La6PdI8 (R-3) by r2SCAN+rVV10 -> volume per atom 38 Å³ per atom
inverse trirutile Cr2WO6 by r2SCAN+U -> overpotential for water oxidation to O₂ 0.50 V, free energy change from *OH to *O 1.28 eV, OH adsorption free energy 1.02 eV
Ca11CuCo8Ge12O48 (No. 5) by r2SCAN+U -> maximum magnetic moment on an individual atom 0.68 μ_B, volume magnetization μ_0M 0.00 T, energy change from FM to the most stable non-FM ordering -7 meV per magnetic atom
LaInPb6 (No. 225) by r2SCAN -> B_0 47 GPa